At the transition-state theory on ωB97M-V//r2SCAN+rVV10 level, the reaction [C2H2N3]* + Ru(EtCp)2 → EtCp* + [C2H2N3]Ru(EtCp) (Ru(EtCp)2 = bis(ethylcyclopentadienyl)ruthenium) at a full inhibitor layer of 1,2,4-triazole (bound by triazole + OH* → C2H2N3* + H2O; 3.4 per nm²), less one molecule per cell, on amorphous SiO2 with 4.1 OH per nm² (1.45 nm² cell, gas at 10 Pa) (remark: not checked against measurements; a higher saddle may lie on the way; from a constrained structure, not a true saddle; one patch of a glass that a learned potential made; the slab has a lower form; with estimated vibrations) shows a log10 of the rate constant from the adsorbed state in s⁻¹ at 250 °C of -25.3. According to transition-state theory on rev-vdW-DF2//r2SCAN+rVV10, the reaction [C2H5O]* + HfCp(NMe2)3 → NMe2* + [C2H5O]Hf(C5H5)(NMe2)2 (HfCp(NMe2)3 = (cyclopentadienyl)tris(dimethylamido)hafnium) at a full inhibitor layer of ethanol (bound by EtOH → C2H5O* + ½ H2; 6.7 per nm²) on clean W(110) (surface cell area 1.48 nm², p = 10 Pa) (remark: not checked against measurements; an inhibitor lifts off the surface, over an unknown barrier; from a constrained structure, not a true saddle; with estimated vibrations) has a log10 of the rate constant from the adsorbed state in s⁻¹ at 250 °C of -37.4. According to transition-state theory on HSE06-D3(BJ)//r2SCAN+rVV10, the reaction Mo(cht)(CO)3 → Mo(cht)(CO)2* + CO (Mo(cht)(CO)3 = tricarbonyl(cycloheptatriene)molybdenum) at a full inhibitor layer of acetylacetone (enol) (bound by Hacac + NH2* → C5H7O2* + NH3; 3.4 per nm²) on a-Si3N4 with 4.3 NH2/nm² and 4.3 NH/nm² (surface cell area 1.16 nm², p = 10 Pa) (remark: not checked against measurements; from a constrained structure, not a true saddle; its edge-sharing tetrahedra may be unusually reactive; one patch of a glass that a learned potential made; the slab has a lower form; with estimated vibrations) has a log10 of the rate constant from the adsorbed state in s⁻¹ at 250 °C of -48.8. According to transition-state theory on HSE06-D3(BJ)//r2SCAN+rVV10, the reaction Hf(MeCp)2Me2 → Hf(MeCp)2Me* + Me* (Hf(MeCp)2Me2 = dimethylbis(methylcyclopentadienyl)hafnium) on a-HfO2 slab with 6.7 surface OH per nm² (surface cell area 1.19 nm², p = 10 Pa) (remark: r2SCAN+rVV10 missed its lab check on sticking probabilities; a lower path may exist; crowded by its periodic images; one patch of a glass that a learned potential made; other bonds change too; with estimated vibrations) has a log10 of the rate constant from the adsorbed state in s⁻¹ at 250 °C of -3.3.